Q: What does r2SCAN meta-GGA give for an O atom (bonded to 3 In and 1 Zn; 3.64 Å from the defect) at an O vacancy holding one H (charge +1; as H on metal; the missing O was bonded to 3 In; nearest metals In at 2.0 Å, In at 2.3 Å, In at 2.3 Å, Zn at 3.0 Å and In at 3.4 Å) in amorphous In-Zn oxide (In:Zn = 5:1) (remark: not checked against measurements; a learned potential made the glass; without the cell's charged background, about 0.2 eV higher per unit of positive charge; with the core hole its sign may differ)?
A: The initial-state oxygen 1s core-electron binding energy minus its mean value in the film without defects is 0.65 eV and the initial-state O 1s core-level binding energy shift relative to the same atom in the defect-free structure is 0.06 eV.

Task: estimate the r2SCAN meta-GGA result for an O atom (bonded to 3 In and 1 Zn; to 3 In without the defect; 2.72 Å from the defect) at an O vacancy with one H 2.5 Å away (charge -1; as H on metal; the missing O was bonded to 3 In; the metals nearest to the vacant site are In at 1.9 Å, In at 2.2 Å, In at 2.4 Å, In at 2.5 Å and Ga at 3.6 Å) in In-Ga-Zn oxide (amorphous, 5:1:6 metal atomic ratio) (remark: not checked against measurements; a learned potential made the glass; it may ionize in a larger cell; metals trap two of the electrons, and in HSE06 such forms are almost never as stable as charge +1; includes a lasting rearrangement of the glass; without the cell's charged background, about 0.2 eV higher per unit of positive charge; with the core hole its sign may differ).
Answer: initial-state oxygen 1s core-electron binding energy minus its mean value in the film without defects -0.53 eV and initial-state O 1s core-level binding energy shift relative to the same atom in the defect-free structure -0.19 eV

Task: estimate the r2SCAN meta-GGA result for an O atom (bonded to 1 Ga and 3 Zn; 3.21 Å from the defect) at an O vacancy holding one H (charge -1; as H on metal; the missing O was bonded to 1 In, 1 Ga and 2 Zn; nearest metals Zn at 1.9 Å, Zn at 2.0 Å, Ga at 2.0 Å, In at 2.2 Å and Zn at 2.8 Å) in In-Ga-Zn oxide (amorphous, 1:3:6 metal atomic ratio) (remark: not checked against measurements; a learned potential made the glass; it may ionize in a larger cell; metals trap two of the electrons, and in HSE06 such forms are almost never as stable as charge +1; without the cell's charged background, about 0.2 eV higher per unit of positive charge; with the core hole its sign may differ).
Answer: initial-state oxygen 1s core-electron binding energy minus its mean value in the film without defects 0.43 eV and initial-state O 1s core-level binding energy shift relative to the same atom in the defect-free structure 0.13 eV

Q: What does r2SCAN meta-GGA give for an O atom (bonded to 1 In and 3 Ga; to 1 In and 2 Ga without the defect; 3.06 Å from the defect) at an O vacancy (charge +2; the missing O was bonded to 3 Ga; nearest metals Ga at 2.1 Å, Ga at 2.3 Å, Ga at 2.7 Å, Ga at 2.7 Å and Ga at 3.8 Å) in amorphous In-Ga mixed oxide with a molar In-to-Ga ratio of 1:5 (remark: not checked against measurements; a learned potential made the glass; without the cell's charged background, about 0.2 eV higher per unit of positive charge; with the core hole its sign may differ)?
A: The initial-state oxygen 1s core-electron binding energy minus its mean value in the film without defects is 1.06 eV and the initial-state O 1s core-level binding energy shift relative to the same atom in the defect-free structure is 1.10 eV.

Task: estimate the r2SCAN meta-GGA result for an O atom (bonded to 1 In, 2 Ga and 1 Zn; 2.59 Å from the defect) at an O vacancy holding one H (charge -1; as H on metal; the missing O was bonded to 2 Ga and 1 Zn; nearest metals Ga at 1.5 Å, Ga at 1.5 Å, Zn at 2.0 Å, Zn at 3.8 Å and In at 3.8 Å) in glassy InGaZnO4 (remark: not checked against measurements; a learned potential made the glass; metals trap two of the electrons, and in HSE06 such forms are almost never as stable as charge +1; without the cell's charged background, about 0.2 eV higher per unit of positive charge; with the core hole its sign may differ).
Answer: initial-state oxygen 1s core-electron binding energy minus its mean value in the film without defects 0.16 eV and initial-state O 1s core-level binding energy shift relative to the same atom in the defect-free structure -0.17 eV

Task: estimate the r2SCAN meta-GGA result for an O vacancy holding one H (charge -1; with two electrons trapped on metals) in amorphous In-Ga-Zn oxide (In:Ga:Zn = 2:1:3) (remark: not checked against measurements; a learned potential made the glass; without the cell's charged background, about 0.2 eV higher per unit of positive charge; with the core hole its sign may differ; most sites may ionize in a larger cell; some sites aren't minima in HSE06; some sites include a lasting rearrangement of the glass; most sites are probably less stable than at charge +1).
Answer: average over 25 defect sites of the mean initial-state O 1s core-level binding-energy shift of O atoms within 4 Å of the defect, relative to the same atoms without the defect -0.05 eV, initial-state O 1s binding energy shift (averaged over O atoms within 4 Å of the defect, relative to the same atoms in the defect-free structure, minimum of 25 sites) -0.15 eV and ΔBE(O 1s) (initial state, with defect minus without for the same atoms, mean over O at r ≤ 4 Å from the defect, max over 25 sites) 0.12 eV

Q: What does r2SCAN meta-GGA give for an O atom (bonded to 3 Ga; 3.40 Å from the defect) at an O vacancy holding two H (charge 0; as two H on metals; the missing O was bonded to 2 Ga and 2 Zn; nearest metals Zn at 1.7 Å, Ga at 2.0 Å, Ga at 2.2 Å, Zn at 2.4 Å and Zn at 3.5 Å) in amorphous Ga-Zn mixed oxide with a molar Ga-to-Zn ratio of 2:1 (remark: not checked against measurements; a learned potential made the glass; with the core hole its sign may differ)?
A: The initial-state oxygen 1s core-electron binding energy minus its mean value in the film without defects is 0.75 eV and the initial-state O 1s core-level binding energy shift relative to the same atom in the defect-free structure is -0.10 eV.

Q: What does r2SCAN meta-GGA give for an O atom (bonded to 1 In and 2 Ga; 3.97 Å from the defect) at interstitial H (charge -1; as H on metal; nearest metals In at 1.8 Å, In at 2.0 Å, Zn at 2.4 Å, Zn at 2.7 Å and In at 3.2 Å) in In-Ga-Zn oxide (amorphous, 2:1:2 metal atomic ratio) (remark: not checked against measurements; a learned potential made the glass; usually not the lowest form at this charge; without the cell's charged background, about 0.2 eV higher per unit of positive charge; with the core hole its sign may differ)?
A: The initial-state oxygen 1s core-electron binding energy minus its mean value in the film without defects is -0.03 eV and the initial-state O 1s core-level binding energy shift relative to the same atom in the defect-free structure is -0.11 eV.

Q: What does r2SCAN meta-GGA give for an O atom (bonded to 1 In, 1 Ga and 1 Zn; 3.33 Å from the defect) at interstitial H (charge +1; as a hydroxyl; nearest metals Zn at 2.4 Å, Ga at 2.4 Å, Zn at 2.6 Å, In at 2.7 Å and Ga at 2.8 Å) in amorphous In-Ga-Zn oxide (In:Ga:Zn = 1:1:4) (remark: not checked against measurements; a learned potential made the glass; includes a lasting rearrangement of the glass; without the cell's charged background, about 0.2 eV higher per unit of positive charge; with the core hole its sign may differ)?
A: The initial-state oxygen 1s core-electron binding energy minus its mean value in the film without defects is -0.17 eV and the initial-state O 1s core-level binding energy shift relative to the same atom in the defect-free structure is -0.04 eV.

Task: estimate the r2SCAN meta-GGA result for an O atom (bonded to 3 In and 1 Ga; 3.17 Å from the defect) at an O vacancy (charge 0; the missing O was bonded to 2 In and 1 Ga; nearest metals Ga at 1.5 Å, In at 1.9 Å, In at 2.4 Å, In at 3.2 Å and Ga at 3.3 Å) in amorphous In-Ga mixed oxide with a molar In-to-Ga ratio of 2:1 (remark: not checked against measurements; a learned potential made the glass; with the core hole its sign may differ).
Answer: initial-state oxygen 1s core-electron binding energy minus its mean value in the film without defects 0.07 eV and initial-state O 1s core-level binding energy shift relative to the same atom in the defect-free structure 0.01 eV

Task: estimate the r2SCAN meta-GGA result for an O atom (bonded to 1 In, 2 Ga and 1 Zn; 3.08 Å from the defect) at interstitial H (charge +1; as a hydroxyl; nearest metals Ga at 2.2 Å, Zn at 2.4 Å, Ga at 2.7 Å, In at 2.8 Å and In at 2.9 Å) in In-Ga-Zn oxide (amorphous, 1:4:1 metal atomic ratio) (remark: not checked against measurements; a learned potential made the glass; without the cell's charged background, about 0.2 eV higher per unit of positive charge; with the core hole its sign may differ).
Answer: initial-state oxygen 1s core-electron binding energy minus its mean value in the film without defects 0.26 eV and initial-state O 1s core-level binding energy shift relative to the same atom in the defect-free structure 0.16 eV

Task: estimate the r2SCAN meta-GGA result for interstitial H (charge +1) in In-Ga-Zn oxide (amorphous, 2:3:1 metal atomic ratio) (remark: not checked against measurements; a learned potential made the glass; without the cell's charged background, about 0.2 eV higher per unit of positive charge; with the core hole its sign may differ; some sites aren't minima in HSE06; some sites include a lasting rearrangement of the glass).
Answer: ΔBE(O 1s) (initial state, with defect minus without for the same atoms, mean over non-OH O at r ≤ 4 Å from the defect, 34-site average) 0.10 eV, lowest of 34 per-site averages of the initial-state O 1s XPS binding energy shift for non-hydroxyl oxygen within 4 Å of the defect, with respect to the same atoms in its absence -0.15 eV and maximum over 34 defect sites of the mean initial-state O 1s core-level binding-energy shift of non-hydroxyl O atoms within 4 Å of the defect, relative to the same atoms without the defect 0.25 eV

Task: estimate the r2SCAN meta-GGA result for an O atom (bonded to 3 Ga; 2.10 Å from the defect) at interstitial H (charge -1; as a hydroxyl; nearest metals Ga at 2.4 Å, Ga at 2.5 Å, Ga at 2.8 Å, Ga at 3.0 Å and Ga at 3.0 Å) in glassy Ga2O3 (remark: not checked against measurements; a learned potential made the glass; metals trap two of the electrons; includes a lasting rearrangement of the glass; without the cell's charged background, about 0.2 eV higher per unit of positive charge; with the core hole its sign may differ).
Answer: initial-state oxygen 1s core-electron binding energy minus its mean value in the film without defects 0.46 eV and initial-state O 1s core-level binding energy shift relative to the same atom in the defect-free structure 0.07 eV

Task: estimate the r2SCAN meta-GGA result for an O atom (bonded to 2 In and 2 Ga; 2.76 Å from the defect) at an O vacancy holding one H (charge +1; as H on metal; the missing O was bonded to 2 In, 1 Ga and 1 Zn; nearest metals Ga at 1.9 Å, Zn at 2.1 Å, In at 2.3 Å, In at 2.7 Å and In at 3.2 Å) in In-Ga-Zn oxide (amorphous, 3:2:1 metal atomic ratio) (remark: not checked against measurements; a learned potential made the glass; without the cell's charged background, about 0.2 eV higher per unit of positive charge; with the core hole its sign may differ).
Answer: initial-state oxygen 1s core-electron binding energy minus its mean value in the film without defects 0.53 eV and initial-state O 1s core-level binding energy shift relative to the same atom in the defect-free structure 0.14 eV

Q: What does r2SCAN meta-GGA give for an O atom (bonded to 4 In; 3.48 Å from the defect) at interstitial H (charge +1; as a hydroxyl; nearest metals Ga at 2.2 Å, In at 2.6 Å, In at 3.0 Å, Ga at 3.1 Å and In at 3.2 Å) in amorphous In-Ga oxide (In:Ga = 3:1) (remark: not checked against measurements; a learned potential made the glass; without the cell's charged background, about 0.2 eV higher per unit of positive charge; with the core hole its sign may differ)?
A: The initial-state oxygen 1s core-electron binding energy minus its mean value in the film without defects is 0.63 eV and the initial-state O 1s core-level binding energy shift relative to the same atom in the defect-free structure is 0.19 eV.

Task: estimate the r2SCAN meta-GGA result for an O atom (bonded to 2 Ga; 3.69 Å from the defect) at an O vacancy holding one H (charge +1; as H on metal; the missing O was bonded to 3 Ga; nearest metals Ga at 1.8 Å, Ga at 2.3 Å, Ga at 3.1 Å, Zn at 3.1 Å and Ga at 3.5 Å) in amorphous Ga-Zn oxide (Ga:Zn = 5:1) (remark: not checked against measurements; a learned potential made the glass; without the cell's charged background, about 0.2 eV higher per unit of positive charge; with the core hole its sign may differ).
Answer: initial-state oxygen 1s core-electron binding energy minus its mean value in the film without defects -0.71 eV and initial-state O 1s core-level binding energy shift relative to the same atom in the defect-free structure 0.08 eV

Task: estimate the r2SCAN meta-GGA result for an O atom (bonded to 2 In and 2 Zn; 3.21 Å from the defect) at interstitial H (charge +1; as a hydroxyl; nearest metals In at 2.6 Å, In at 2.7 Å, In at 2.7 Å, Zn at 2.8 Å and In at 2.9 Å) in amorphous In-Zn mixed oxide with a molar In-to-Zn ratio of 2:1 (remark: not checked against measurements; a learned potential made the glass; includes a lasting rearrangement of the glass; without the cell's charged background, about 0.2 eV higher per unit of positive charge; with the core hole its sign may differ).
Answer: initial-state oxygen 1s core-electron binding energy minus its mean value in the film without defects -0.17 eV and initial-state O 1s core-level binding energy shift relative to the same atom in the defect-free structure 0.06 eV

Q: What does r2SCAN meta-GGA give for an O atom (bonded to 2 In and 2 Zn; 3.05 Å from the defect) at an O vacancy holding one H (charge +1; as H on metal; the missing O was bonded to 1 In and 2 Zn; nearest metals Zn at 1.8 Å, In at 2.1 Å, Zn at 2.4 Å, Zn at 3.4 Å and Zn at 3.5 Å) in amorphous In-Zn mixed oxide with a molar In-to-Zn ratio of 1:1 (remark: not checked against measurements; a learned potential made the glass; the structure isn't a minimum in HSE06; without the cell's charged background, about 0.2 eV higher per unit of positive charge; with the core hole its sign may differ)?
A: The initial-state oxygen 1s core-electron binding energy minus its mean value in the film without defects is 0.05 eV and the initial-state O 1s core-level binding energy shift relative to the same atom in the defect-free structure is -0.01 eV.

Q: What does r2SCAN meta-GGA give for an O atom (bonded to 3 Ga; 3.56 Å from the defect) at interstitial H (charge +1; as a hydroxyl; nearest metals Ga at 2.5 Å, Ga at 2.7 Å, Ga at 2.7 Å, In at 2.7 Å and Ga at 3.3 Å) in amorphous In-Ga mixed oxide with a molar In-to-Ga ratio of 1:2 (remark: not checked against measurements; a learned potential made the glass; without the cell's charged background, about 0.2 eV higher per unit of positive charge; with the core hole its sign may differ)?
A: The initial-state oxygen 1s core-electron binding energy minus its mean value in the film without defects is 0.25 eV and the initial-state O 1s core-level binding energy shift relative to the same atom in the defect-free structure is 0.02 eV.

Task: estimate the r2SCAN meta-GGA result for an O atom (bonded to 2 In and 2 Zn; 3.74 Å from the defect) at interstitial H (charge +1; as a hydroxyl; nearest metals Zn at 2.5 Å, In at 2.6 Å, Zn at 2.6 Å, Zn at 2.6 Å and In at 3.0 Å) in amorphous In-Zn mixed oxide with a molar In-to-Zn ratio of 1:2 (remark: not checked against measurements; a learned potential made the glass; includes a lasting rearrangement of the glass; without the cell's charged background, about 0.2 eV higher per unit of positive charge; with the core hole its sign may differ).
Answer: initial-state oxygen 1s core-electron binding energy minus its mean value in the film without defects 0.39 eV and initial-state O 1s core-level binding energy shift relative to the same atom in the defect-free structure 0.09 eV

Task: estimate the r2SCAN meta-GGA result for an O atom (bonded to 3 In and 1 Ga; 3.83 Å from the defect) at an O vacancy holding two H (charge 0; as two H on metals; the missing O was bonded to 1 In and 2 Zn; nearest metals Zn at 2.0 Å, In at 2.0 Å, Zn at 2.3 Å, In at 3.2 Å and Ga at 3.5 Å) in In-Ga-Zn oxide (amorphous, 3:1:2 metal atomic ratio) (remark: not checked against measurements; a learned potential made the glass; with the core hole its sign may differ).
Answer: initial-state oxygen 1s core-electron binding energy minus its mean value in the film without defects 0.02 eV and initial-state O 1s core-level binding energy shift relative to the same atom in the defect-free structure 0.06 eV

Q: What does r2SCAN meta-GGA give for an O atom (bonded to 4 Zn; 3.28 Å from the defect) at an O vacancy holding one H (charge +1; as H on metal; the missing O was bonded to 1 In and 3 Zn; nearest metals In at 2.0 Å, Zn at 2.1 Å, Zn at 2.3 Å, Zn at 3.1 Å and Zn at 3.2 Å) in amorphous In-Zn oxide (In:Zn = 1:5) (remark: not checked against measurements; a learned potential made the glass; without the cell's charged background, about 0.2 eV higher per unit of positive charge; with the core hole its sign may differ)?
A: The initial-state oxygen 1s core-electron binding energy minus its mean value in the film without defects is 0.62 eV and the initial-state O 1s core-level binding energy shift relative to the same atom in the defect-free structure is 0.42 eV.

Q: What does r2SCAN meta-GGA give for an O atom (neighbours Ga at 1.83 Å (which has 4 O), Zn at 1.91 Å (4 O), In at 2.31 Å (6 O); 2.6 Å from the defect) at interstitial H (charge -1; as H on metal; nearest metals Zn at 1.6 Å, Zn at 1.9 Å, Ga at 2.5 Å, Zn at 2.6 Å and Ga at 3.0 Å) in amorphous In-Ga-Zn oxide (In:Ga:Zn = 1:1:2) (remark: not checked against measurements; a learned potential made the glass; usually not the lowest form at this charge; without the cell's charged background, about 0.2 eV higher per unit of positive charge; with the core hole its sign may differ)?
A: The initial-state oxygen 1s core-electron binding energy minus its mean value in the film without defects is -0.77 eV and the initial-state O 1s core-level binding energy shift relative to the same atom in the defect-free structure is -0.50 eV.

Task: estimate the r2SCAN meta-GGA result for an O atom (bonded to 1 In and 3 Zn; to 2 In and 2 Zn without the defect; 2.64 Å from the defect) at an O vacancy (charge 0; the missing O was bonded to 4 Zn; nearest metals Zn at 1.2 Å, Zn at 1.5 Å, Zn at 2.6 Å, Zn at 3.0 Å and Zn at 3.0 Å) in amorphous In-Zn mixed oxide with a molar In-to-Zn ratio of 1:3 (remark: not checked against measurements; a learned potential made the glass; it may ionize in a larger cell; includes a lasting rearrangement of the glass; with the core hole its sign may differ).
Answer: initial-state oxygen 1s core-electron binding energy minus its mean value in the film without defects 0.37 eV and initial-state O 1s core-level binding energy shift relative to the same atom in the defect-free structure 0.22 eV

Q: What does r2SCAN meta-GGA give for an O atom (bonded to 3 In; to 4 In without the defect; 3.42 Å from the defect) at an O vacancy (charge +2; the missing O was bonded to 4 In; nearest metals In at 2.2 Å, In at 2.6 Å, In at 2.7 Å, In at 3.1 Å and In at 3.6 Å) in In-Ga-Zn oxide (amorphous, 3:1:1 metal atomic ratio) (remark: not checked against measurements; a learned potential made the glass; without the cell's charged background, about 0.2 eV higher per unit of positive charge; with the core hole its sign may differ)?
A: The initial-state oxygen 1s core-electron binding energy minus its mean value in the film without defects is -0.52 eV and the initial-state O 1s core-level binding energy shift relative to the same atom in the defect-free structure is -0.40 eV.

Q: What does r2SCAN meta-GGA give for an O atom (bonded to 3 Ga; 2.43 Å from the defect) at interstitial H (charge +1; as a hydroxyl; nearest metals Ga at 2.5 Å, In at 2.7 Å, In at 3.0 Å, Zn at 3.0 Å and Ga at 3.1 Å) in In-Ga-Zn oxide (amorphous, 1:2:1 metal atomic ratio) (remark: not checked against measurements; a learned potential made the glass; without the cell's charged background, about 0.2 eV higher per unit of positive charge; with the core hole its sign may differ)?
A: The initial-state oxygen 1s core-electron binding energy minus its mean value in the film without defects is 0.28 eV and the initial-state O 1s core-level binding energy shift relative to the same atom in the defect-free structure is 0.19 eV.

Task: estimate the r2SCAN meta-GGA result for an O atom (bonded to 1 Ga and 2 Zn; 2.96 Å from the defect) at interstitial H (charge -1; as H on metal; nearest metals Zn at 1.6 Å, Zn at 1.7 Å, Ga at 2.7 Å, Zn at 3.0 Å and Ga at 3.5 Å) in amorphous Ga-Zn mixed oxide with a molar Ga-to-Zn ratio of 1:2 (remark: not checked against measurements; a learned potential made the glass; usually not the lowest form at this charge; includes a lasting rearrangement of the glass; without the cell's charged background, about 0.2 eV higher per unit of positive charge; with the core hole its sign may differ).
Answer: initial-state oxygen 1s core-electron binding energy minus its mean value in the film without defects -0.19 eV and initial-state O 1s core-level binding energy shift relative to the same atom in the defect-free structure -0.15 eV

Task: estimate the r2SCAN meta-GGA result for an O atom (bonded to 4 In; 2.78 Å from the defect) at an O vacancy with one H 2.6 Å away (charge -1; as H on metal; the missing O was bonded to 4 In; the metals nearest to the vacant site are In at 1.8 Å, In at 2.1 Å, In at 2.3 Å, In at 3.0 Å and In at 3.9 Å) in glassy In2O3 (remark: not checked against measurements; a learned potential made the glass; it may ionize in a larger cell; metals trap two of the electrons, and in HSE06 such forms are almost never as stable as charge +1; without the cell's charged background, about 0.2 eV higher per unit of positive charge; with the core hole its sign may differ).
Answer: initial-state oxygen 1s core-electron binding energy minus its mean value in the film without defects -0.06 eV and initial-state O 1s core-level binding energy shift relative to the same atom in the defect-free structure -0.25 eV

Q: What does r2SCAN meta-GGA give for an O atom (neighbours Ga at 1.93 Å (which has 4 O), Zn at 1.94 Å (4 O), Ga at 2.00 Å (3 O), Zn at 2.07 Å (4 O); 1.7 Å from the defect) at an O vacancy (charge 0; the missing O was bonded to 2 Ga and 1 Zn; nearest metals Ga at 1.4 Å, Zn at 1.8 Å, Ga at 2.0 Å, Zn at 3.1 Å and Zn at 3.2 Å) in amorphous Ga-Zn oxide (Ga:Zn = 1:1) (remark: not checked against measurements; a learned potential made the glass; with the core hole its sign may differ)?
A: The initial-state oxygen 1s core-electron binding energy minus its mean value in the film without defects is 0.39 eV and the initial-state O 1s core-level binding energy shift relative to the same atom in the defect-free structure is 0.70 eV.

Q: What does r2SCAN meta-GGA give for an O atom (bonded to 3 Zn; 3.39 Å from the defect) at interstitial H (charge +1; as a hydroxyl; nearest metals Zn at 2.3 Å, Zn at 2.3 Å, Zn at 2.4 Å, Zn at 2.6 Å and Zn at 2.9 Å) in amorphous Ga-Zn mixed oxide with a molar Ga-to-Zn ratio of 1:5 (remark: not checked against measurements; a learned potential made the glass; without the cell's charged background, about 0.2 eV higher per unit of positive charge; with the core hole its sign may differ)?
A: The initial-state oxygen 1s core-electron binding energy minus its mean value in the film without defects is -0.18 eV and the initial-state O 1s core-level binding energy shift relative to the same atom in the defect-free structure is 0.12 eV.

Task: estimate the r2SCAN meta-GGA result for an O atom (bonded to 4 In; 3.54 Å from the defect) at interstitial H (charge +1; as a hydroxyl; nearest metals Ga at 2.4 Å, In at 2.6 Å, In at 2.6 Å, In at 2.7 Å and In at 2.9 Å) in amorphous In-Ga oxide (In:Ga = 1:1) (remark: not checked against measurements; a learned potential made the glass; without the cell's charged background, about 0.2 eV higher per unit of positive charge; with the core hole its sign may differ).
Answer: initial-state oxygen 1s core-electron binding energy minus its mean value in the film without defects 0.32 eV and initial-state O 1s core-level binding energy shift relative to the same atom in the defect-free structure 0.15 eV